According to DFT (PBEsol), tetragonal NpAsTe (No. 129) has a mean atomic volume of 24 A^3/atom.
According to PET-OMat-S (machine-learned potential), tetragonal iron nickel arsenide (FeNi5As) (No. 123) has a mean atomic volume of 12 A^3/atom.
According to r2SCAN meta-GGA, orthorhombic barium platinum oxide (BaPtO3) (No. 63) has a mean atomic volume of 14 A^3/atom.
At the WC level, Bi2Ir2O7 (Fd-3m) (+1.5% biaxial strain in the (111) plane) shows a mean atomic volume of 13 A^3/atom.